First-principles data

Compound & Symmetry & System & Method & Remark & ²⁹Si isotropic hyperfine coupling constant [MHz] & b(²⁹Si) (A∥ = a + 2b) [MHz] \\
\hline
Si & - & aluminum–iron complex (Al_Si–Fe_i), charge 0, spin 3/2, about Cs symmetry, nucleus: Si with 3 Si at 2.35 to 2.36 Å, 1 Al at 2.49 Å and 1 Fe at 2.68 Å, 2.68 Å from the atom with the most spin & DD-PBE0 on HSE06 geometries & the isotropic part lacks core polarization & -11.6 & -2.45 \\
4H-SiC & P63mc & interstitial N next to interstitial N, 4H polytype, charge -1, spin 1/2, about C1 symmetry, nucleus: Si with 4 C at 1.90 to 1.99 Å and 1 N at 1.97 Å, 1.97 Å from the atom with the most spin & DD-PBE0 on HSE06 geometries & this charge is never the stable one; the isotropic part lacks core polarization & 18.1 & -2.19 \\